Formula & System & Functional & Remark & Result \\
\hline
bare monoclinic HfO2(-111) & ligand transfer O* + CF4 → O-CF3* + F*, which hands F to a top Hf atom (originally bonded to 6 O), 1.31 nm² cell & ωB97M-V//r2SCAN+rVV10 & not checked against measurements; the ligand ends on another atom & reaction energy ΔE = E(product) − E(separated reactants), most favorable site found -2.74 eV \\
bond scission in adsorbed CCCC to give 2 C2* on Ir(111) & - & rev-vdW-DF2 & not checked against measurements & energy of reaction with all species adsorbed separately 0.07 eV \\
reaction Ru(Me-amd)(CO)2* → Ru(CO)2* + Me-amd* on Ru(10-15) & Me-amd: N,N'-dimethylacetamidinate & optB88-vdW//rev-vdW-DF2 & this method puts whole depositions too far uphill & energy of reaction with all species adsorbed separately -0.19 eV \\
elementary step CH$_3$NCHO* + O* → CH$_3$NCO* + OH* on Cu(111) & - & optB88-vdW//rev-vdW-DF2 & not checked against measurements & energy of reaction with all species adsorbed separately 0.36 eV \\
CH$_3$F(ads) → CH$_3$(ads) + F(ads) on Al-terminated θ-phase CuAl$_2$(001) & - & RPBE//rev-vdW-DF2 & not checked against measurements & energy of reaction with all species adsorbed separately -2.44 eV \\
AlCl* → Al* + Cl* on W(110) & - & optB88-vdW//rev-vdW-DF2 & this method puts whole depositions too far uphill & energy of reaction with all species adsorbed separately -0.08 eV \\
SiF$_4$(ads) → SiF$_3$(ads) + F(ads) on Si-terminated IrSi(011) (axes b < a < c) & - & rev-vdW-DF2 & not checked against measurements & energy of reaction with all species adsorbed separately -1.31 eV \\
the reaction CH2OH* → HCHO* + H* on Si-terminated PtSi(011) (axes b < a < c) & - & r2SCAN+rVV10//rev-vdW-DF2 & not checked against measurements & energy of reaction with all species adsorbed separately -1.03 eV \\
methylated amorphous SiO2 (a model of SiOCH), with 2.8 Si-CH3 and 1.4 OH per nm² & reaction O-H* + SiMe(NMe2)3 → O-SiMe(NMe2)2* + HNMe2 (SiMe(NMe2)3 = tris(dimethylamino)(methyl)silane), 1.45 nm² cell & HSE06-D3(BJ)//r2SCAN+rVV10 & not checked against measurements; one patch of a glass that a learned potential made; the slab may have a lower form & reaction energy from the separated reactants to the adsorbed products -1.63 eV; E(separated products) − E(separated reactants) -1.25 eV; desorption energy of the gaseous by-product 0.38 eV \\
hydroxylated α-Al$_2$O$_3$ substrate, (0001) face, bridging OH site density 15.3 nm⁻² & reaction O-H* + O-BCl2* → (O)2BCl* + HCl (later ligand exchange; following O-H* + BCl3 → O-BCl2* + HCl; the grafted B is bonded to one O of the surface), 1.37 nm² cell & r2SCAN+rVV10 & not checked against measurements & ΔE$_{rxn}$ (separated products) 0.23 eV; ΔE(ads. products), pre-desorption reaction energy -0.40 eV; desorption energy of the gaseous product 0.63 eV \\
amorphous SiC:H dielectric whose H atomic fraction is 42% (represented by Si$_{40}$C$_{44}$H$_{60}$) & reaction Si-H + HCl → Si-Cl + H2 of one molecule with one Si-H bond, lowest found in a search over such bonds & PBE0-D3(BJ) on r2SCAN+rVV10 geometries & the same calculation in r2SCAN+rVV10 missed its lab check on reaction energies; the glass is a bond-switching model & net reaction energy (zero at infinitely separated molecule and glass, byproduct evolved as free gas, exothermic negative) -1.07 eV \\
surface dissociation step CH$_2$NH* + * → CHNH* + H* on Co/Si-terminated CoSi(100) & - & RPBE//rev-vdW-DF2 & not checked against measurements & energy of reaction with all species adsorbed separately 0.48 eV \\
amorphous TiO$_2$ surface bearing 4.1 OH groups per nm² & reaction O-H* + MoO2Cl2 → O-MoO2Cl* + HCl at a full inhibitor layer of ethanol (bound by EtOH + OH* → C2H5O* + H2O; 4.1 per nm²), less one molecule per cell,, 1.46 nm² cell & r2SCAN+rVV10 & not checked against measurements; one patch of a glass that a learned potential made & E(separated products) − E(separated reactants) 0.24 eV \\
H/Si$_{0.5}$Ge$_{0.5}$(100)-(2×1) at a coverage of one H on each dimer atom & etch step (*Ge)2(*GeH)SiH + H(g) → (*Ge)(*GeH)SiH2 + *Ge• (H• breaking the Si-Ge back bond, from the Si side), at a site with one Si that starts bonded to H at 1.49, Ge at 2.38, Ge at 2.39 and Ge at 2.45 Å, whose 2.39 Å bond breaks, 1.22 nm² cell & rev-vdW-DF2//r2SCAN+rVV10 & not checked against measurements; one random arrangement of the alloy & reaction energy from separated reactants to product -1.33 eV \\
borophosphosilicate glass with three B and two P to 14 Si (modelled as Si28B6P4O75) & reaction P=O + HF → P(F)-OH of one molecule with one P=O bond, at one 1.45 Å bond picked as typical, with the attacked P bonded to O at 1.45, O at 1.54, O at 1.57 and O at 1.60 Å, and the double bond's O to 1 P & PBE0-D3(BJ) on r2SCAN+rVV10 geometries & the same calculation in r2SCAN+rVV10 missed its lab check on reaction energies; the glass is a bond-switching model & Δ$_r$E relative to the infinitely separated molecule and glass, negative if exoergic -0.07 eV \\
elementary step SiH$_2$Cl* → SiHCl* + H* on the Si-terminated (210) surface of HfSi (cell with b < c < a) & - & optB88-vdW//rev-vdW-DF2 & not checked against measurements & energy of reaction with all species adsorbed separately 0.07 eV \\
the reaction CH3CH* → CH3* + CH* on Al/Co-terminated CoAl(110) & - & r2SCAN+rVV10//rev-vdW-DF2 & not checked against measurements; the slab's lower magnetic state isn't used & energy of reaction with all species adsorbed separately -0.28 eV \\
bare Mo(110) & reaction GaMe3 → GaMe2* + Me* (GaMe3 = trimethylgallium) at a full inhibitor layer of butanethiol (bound by BuSH → C4H9S* + ½ H2; 5.9 per nm²), less one molecule per cell,, 1.54 nm² cell & rev-vdW-DF2//r2SCAN+rVV10 & not checked against measurements & reaction energy from the separated reactants to the adsorbed products -0.60 eV \\
reaction Ru(acac)2* → Ru(acac)* + acac* on Ru/Si-terminated CsCl-type RuSi(110) & acac: acetylacetonate & r2SCAN+rVV10//rev-vdW-DF2 & this method puts whole depositions too far uphill & energy of reaction with all species adsorbed separately 0.51 eV \\
dissociation step *AlH(CH$_3$) → *AlH + *CH$_3$ on the (110) facet of IrAl terminated by both Al and Ir & - & rev-vdW-DF2 & this method puts whole depositions too far uphill; a bond is so stretched that an adsorbate may be little more than its pieces & energy of reaction with all species adsorbed separately 0.85 eV \\
CH$_3$C(CH$_2$)CH$_3$ ligand detachment from Sc(CH$_3$C(CH$_2$)CH$_3$)I2* to give ScI$_2$* and CH$_3$C(CH$_2$)CH$_3$* on the Al/Sc termination of Al$_3$Sc(111) & - & r2SCAN+rVV10//rev-vdW-DF2 & this method puts whole depositions too far uphill & energy of reaction with all species adsorbed separately 0.48 eV \\
the reaction MoNF2* → MoF2* + N* on Mo/N-terminated β-Mo2N(001) & - & r2SCAN+rVV10//rev-vdW-DF2 & this method puts whole depositions too far uphill & energy of reaction with all species adsorbed separately 0.10 eV \\
reaction cyclo[CH(SiH)CHCHCHCH]* → (Cp)* + SiH* on Sc/Si-terminated ScSi(010) (axes c < a < b) & - & optB88-vdW//rev-vdW-DF2 & not checked against measurements; the program warned about an electronic state & energy of reaction with all species adsorbed separately -1.35 eV \\
amorphous Hf2Si2O5N2 & reaction Hf-N + NH3 → Hf-NH2 + H-N of one molecule with one Hf-N bond, at one 2.06 Å bond picked for a low transition state, with the attacked Hf bonded to 3 O and 2 N, and the leaving N to 4 Hf at angles of 94°, 103° and 136° to the bond & r2SCAN on r2SCAN+rVV10 geometries & the same calculation in r2SCAN+rVV10 missed its lab check on reaction energies; a learned potential made the glass; other bonds change too; the search is unsure in glasses with a metal; the attacked bond doesn't fully break & Δ$_r$E relative to the infinitely separated molecule and glass, negative if exoergic -0.39 eV \\